1. Cd3Hg2S3Se2 (space group Imm2): HSE ΔE_mix vs. Imm2 Cd3Hg2Se5 and Imm2 Cd3Hg2S5 8.888 meV/atom